Sr3LuIrO6 (R-3c, #167), gap: HSE06, wavelength: 285, period: 100, width: 30, height: 150; r2SCAN with the gap of HSE06, with independent particles; real part of the film's complex refractive index at 285 nm: 2.46; thin-film extinction coefficient (k) at λ = 285 nm: 0.36